DFT results

Q: What does r²SCAN give for MnFe$_2$Ni$_2$ (space group P4/mmm)?
A: The a-axis length is 2.607 Å and the cell length c is 17.38 Å.

Task: estimate the HSE06 result for CaYAgS$_3$ (space group P2$_1$/m).
Answer: a-axis length 7.375 Å, b-axis length 3.940 Å, cell length c 9.547 Å, density 4.133 g/cc, mean nearest-neighbor separation 2.647 Å and β (conventional cell) 105.3 deg

Q: What does r²SCAN give for LaYGaAl (space group F-43m)?
A: The a-axis length is 7.387 Å.

Q: What does HSE06 give for ordered Cd$_{0.25}$Hg$_{0.25}$Zn$_{0.5}$Te (space group P-4m2)?
A: The a-axis length is 4.483 Å and the cell length c is 12.76 Å.

Task: estimate the GGA-PBEsol result for Zr substituting for Hf (site 3 of 4) in Hf4Cr3C2N5 (space group R3m) (25% Zr).
Answer: a-axis length 3.141 Å, cell length c 50.84 Å, average distance from the dopant site to its 6 nearest neighbors 2.260 Å and relative change in volume per atom 0.558 %

Task: estimate the r²SCAN result for Al substituting for Si (next to 6 Mo, 3 Si and 1 Ti) in Ti2Mo4Si5 (space group C2/c) (1 in 20).
Answer: a-axis length 9.226 Å, b-axis length 16.39 Å, cell length c 5.033 Å, average distance from the dopant site to its 10 nearest neighbors 2.673 Å and relative change in volume per atom 0.377 %

Q: What does HSE06 give for Zr substituting for Sn in rutile SnO2 (space group P42/mnm) (25% Zr)?
A: The a-axis length is 4.785 Å, the cell length c is 3.206 Å, the average distance from the dopant site to its 6 nearest neighbors is 2.090 Å and the relative change in volume per atom is 1.796 %.

Q: What does r²SCAN give for an aluminum substitutional on boron in Mn2YB2 (space group I4/mmm, tetragonal) (1 in 10)?
A: The a-axis length is 3.647 Å, the cell length c is 10.03 Å, the average distance from the dopant site to its 4 nearest neighbors is 2.386 Å and the relative change in volume per atom is 3.855 %.